Formula; Case; Theory; Result
CH2CHCH2* → CH2CHCH* + H* on the Al-terminated Ni2Al3(10-11) surface; -; rev-vdW-DF2; "d(C–H) at the transition state for the bond being cleaved 1.60 Å; ν‡ (magnitude of the imaginary frequency, fixed slab) 1031 1/cm; q_Bader(ads) at the TS -1.71 e; E_ZPE(TS) − E_ZPE(IS) -0.17 eV"
reaction Ir(Me-amd)(CO)2* + O* → Ir(CH3NC(CH3)NCH2)(CO)2* + OH* on Ir(111) precovered with 7.4 O per nm²; 1.61 nm² cell, Me-amd: N,N'-dimethylacetamidinate; rev-vdW-DF2; "d(C–H) at the transition state for the bond being cleaved 1.38 Å; length of the forming H-O bond in the transition state 1.24 Å; ν‡ (magnitude of the imaginary frequency, fixed slab) 1415 1/cm; q_Bader(ads) at the TS -0.22 e; E_ZPE(TS) − E_ZPE(IS) -0.23 eV"
surface reaction CH3C(CH2)CH3_ads → CH3C(CH)CH3_ads + H_ads on RuAl(110), Al/Ru termination; -; rev-vdW-DF2; "d(C–H) at the transition state for the bond being cleaved 1.60 Å; ν‡ (magnitude of the imaginary frequency, fixed slab) 782 1/cm; q_Bader(ads) at the TS -0.62 e; E_ZPE(TS) − E_ZPE(IS) -0.13 eV"
reaction Rh(acac)(cod)* → Rh(CH3C(O)CHC(CH2)O)(cod)* + H* on Rh(111) precovered with 5.1 O per nm²; 1.57 nm² cell, acac: acetylacetonate, cod: 1,5-cyclooctadiene; rev-vdW-DF2; "d(C–H) at the transition state for the bond being cleaved 1.45 Å; ν‡ (magnitude of the imaginary frequency, fixed slab) 725 1/cm; q_Bader(ads) at the TS 0.01 e; E_ZPE(TS) − E_ZPE(IS) -0.13 eV"